amorphous mixed oxide of indium, gallium and zinc in the atomic proportions 3:1:1, O atom (bonded to 3 In and 1 Zn; 3.00 Å from the defect) at an O vacancy holding one H (charge -1; as H on metal; the missing O was bonded to 2 In and 1 Ga; nearest metals In at 2.0 Å, Ga at 2.2 Å, In at 2.3 Å, In at 3.4 Å and Ga at 3.6 Å); DFT (r2SCAN) (remark: such values missed their lab check; a learned potential made the glass; metals trap two of the electrons, and in HSE06 such forms are almost never as stable as charge +1; the sign means little, as η is near 1); ¹⁷O quadrupolar coupling constant C_Q -3.73 MHz; electric-field-gradient (EFG) asymmetry η 0.98
gas-phase protonolysis SiCl2(CH3)(N(CH3)2) + HCl → SiCl3N(CH3)2 + CH4; PW6B95-D3(BJ)//ωB97X-D3(BJ); Δ_rH(298 K) -86.1 kJ mol⁻¹
bare Ru(0001), band of the rock of CH3 bonded to Ru and Si (the 2nd highest in wavenumber of 3 such; one mode per cell) at the reacting site before the step Cl* + SiMe3* → SiMe3Cl (earlier: SiMe3Cl dissociates at its bond to Cl), 1.0 nm² cell; r2SCAN+rVV10 (remark: not checked against measurements); IR intensity per cell from the dynamic dipole normal to the surface 0.2 km/mol
amorphous InGaO_x (In/Ga = 3/1), O atom (bonded to 3 In and 1 Ga; 3.01 Å from the defect) at an O vacancy (charge 0; the missing O was bonded to 2 In and 2 Ga; nearest metals Ga at 1.7 Å, In at 2.3 Å, Ga at 2.4 Å, In at 2.5 Å and Ga at 3.5 Å); HSE06 on r2SCAN geometries (remark: such values missed their lab check; a learned potential made the glass; the structure isn't a minimum in HSE06; it may ionize in a larger cell); ¹⁷O quadrupolar coupling constant C_Q -4.01 MHz
CoCp2 adsorbed on bare Cu2O(111), adsorbed without dissociation, 0.81/nm²; RPBE-D3//r2SCAN+rVV10 (remark: not checked against measurements; partly dissociated, with a bond stretched by over 18%; a dense layer's value rather than a lone molecule's; the surface is metastable, as it has a lower form); adsorption energy E_ads (negative = exothermic) -1.66 eV
low-cristobalite SiO2(101) (single-silanol coverage: 4.9 nm⁻²), band of the O-H stretch of hydrogen-bonded OH bonded to Si (2 modes per cell) at the reacting site before the step Hf-O-H* + TiCl4 → Hf-O-TiCl3* + HCl (earlier: HfCl4 binds at O-H and loses Cl as HCl, then H2O replaces the grafted group's Cl with OH, releasing HCl (three times)), supercell cross-section 1.6 nm²; rev-vdW-DF2; mean internuclear distance r of the bonds taking part in the stretch 0.995 angstrom
Si (Fd-3m), interstitial Ti at the perfect screw dislocation, Burgers vector 1/2⟨110⟩, line along ⟨110⟩, core structure: glide set, reconstructed with a double period, one defect per 15.4 Å of line; dielectric-dependent r2SCAN hybrid on r2SCAN geometries (remark: the same calculation in r2SCAN missed its lab check); defect–dislocation interaction energy at defect charge q = +1, with attraction counted as positive 0.42 eV
amorphous phase of Y2Si2O7, reaction Si-O + NH3 → Si-NH2 + H-O of one molecule with one Si-O bond, representative scissile bond of 1.67 Å, attacked Si center 4-fold coordinated by O, departing O 2-fold by Si with a bond angle of 123°; r2SCAN+rVV10 (remark: this method missed its lab check on reaction energies; a learned potential made the glass; other bonds change too; the search is unsure in glasses with a metal); reaction free energy (25 °C, 1 bar of each gas) 1.85 eV; reaction free energy (400 °C, 1 bar of each gas) 2.52 eV; reaction free energy (900 °C, 1 bar of each gas) 3.37 eV